When the (100) surface of tetragonal W2CoPt [I4/mmm] (5.6 Å film) is calculated with MACE-MPA-0 (machine-learned potential), the surface energy is 2.93 J/m².